Computed values

At the r²SCAN shifted to the HSE06 gap level, BaSrAmSbO$_6$ (space group P$\bar{1}$, no. 2) shows an onset of direct absorption at 1 per μm of 3.02 eV, a computed onset above band gap of 0.14 eV, an onset of direct absorption at 10 per μm of 3.08 eV, a direct absorption at 589 nm of 0.00 per μm and an efficiency of an ideal solar cell 0.5 μm thick by direct absorption of 3.9 %.

According to r²SCAN+rVV10 shifted to the HSE06 gap, C12H12N2O2 (space group C2/c) has an onset of direct absorption at 1 per μm of 3.68 eV, a computed onset above band gap of 0.05 eV, an onset of direct absorption at 10 per μm of 3.71 eV, a direct absorption at 589 nm of 0.00 per μm and an efficiency of an ideal solar cell 0.5 μm thick by direct absorption of 0.6 %.

At the r²SCAN+rVV10 shifted to the HSE06 gap level, radium strontium selenide (RaSr$_4$Se$_5$) (space group C2/m, no. 12) shows an onset of direct absorption at 1 per μm of 3.47 eV, a computed onset above band gap of 0.46 eV, an onset of direct absorption at 10 per μm of 3.71 eV, a direct absorption at 589 nm of 0.00 per μm and an efficiency of an ideal solar cell 0.5 μm thick by direct absorption of 1.2 %.

At the r²SCAN shifted to the HSE06 gap level, lithium bismuth indium oxide (Li$_4$BiInO$_6$) (space group C2, no. 5) shows an onset of direct absorption at 1 per μm of 3.71 eV, a computed onset above band gap of 0.30 eV, an onset of direct absorption at 10 per μm of 4.16 eV, a direct absorption at 589 nm of 0.00 per μm and an efficiency of an ideal solar cell 0.5 μm thick by direct absorption of 0.5 %.